Computed values

- Ga2SeS (P-6m2): rev-vdW-DF2 lowest optical phonon at the zone centre (negative if imaginary) 18.62 cm⁻¹
- lanthanum lutetium nitride (LaLuN₂) (P4/mmm, tetragonal): LDA lowest optical phonon at the zone centre (negative if imaginary) -441.4 cm⁻¹